Simulation summary

* amorphous SiO2 with 4.1 OH per nm², reaction O-H* + O-Ge(OH)3* → (O)2Ge(OH)2* + H2O (condensation; following O-H* + GeCl4 → O-GeCl3* + HCl and then O-GeCl3* + H2O → O-GeCl2(OH)* + HCl and then O-GeCl2(OH)* + H2O → O-GeCl(OH)2* + HCl and then O-GeCl(OH)2* + H2O → O-Ge(OH)3* + HCl; the grafted Ge is bonded to one O of the surface), 1.45 nm² cell: transition-state theory on RPBE//r²SCAN+rVV10 (remark: not checked against measurements; one patch of a glass that a learned potential made) log₁₀(k/s⁻¹) for barrier crossing at 100 °C 6.3, log₁₀(k/s⁻¹) for barrier crossing at 200 °C 7.4, log₁₀(k/s⁻¹) for barrier crossing at 300 °C 8.2, log₁₀(k/s⁻¹) for barrier crossing at 400 °C 8.7